crystal, space group, method, result, lab value
Co10Sb3, P6_3/mmc, r2SCAN meta-GGA, density 8.28 g/cm^3; energy above the convex hull of competing phases 179 meV/atom; cohesive energy 4.09 eV per atom; DOS at EF 0.82 per eV per atom, -
CuNi3Si8, Pm-3m, r2SCAN meta-GGA, density 4.79 g/cm^3; energy above the convex hull of competing phases 88 meV/atom; cohesive energy 4.78 eV per atom; DOS at EF 0.30 per eV per atom, -
Re3WON7H4, Pm, r2SCAN meta-GGA, density 9.77 g/cm^3; energy above the convex hull of competing phases -50 meV/atom; cohesive energy 5.20 eV per atom, -
beta-HgS, F-43m, r2SCAN meta-GGA, density 7.42 g/cm^3; cohesive energy 1.92 eV per atom; DOS at EF 0.004 per eV per atom, "density 7.73 g/cm³ (cubic, black, 293 K), cohesive energy 95 kcal/mol, or 2.06 eV per atom (four-coordinate structure)"
WBe3N4, Pmn2_1, r2SCAN meta-GGA, density 6.23 g/cm^3; energy above the convex hull of competing phases -10 meV/atom; cohesive energy 5.79 eV per atom, -
Al3Co4Y5, Pm, r2SCAN meta-GGA, density 5.36 g/cm^3; cohesive energy 4.43 eV per atom; DOS at EF 0.555 per eV per atom, -
Nb8Ba5TlKO26, P2, r2SCAN meta-GGA, density 5.38 g/cm^3; energy above the convex hull of competing phases 46 meV/atom; cohesive energy 6.35 eV per atom, -
Ti2ScN, Cmmm, r2SCAN meta-GGA, density 4.25 g/cm^3; energy above the convex hull of competing phases 77 meV/atom; cohesive energy 5.57 eV per atom; DOS at EF 0.88 per eV per atom, -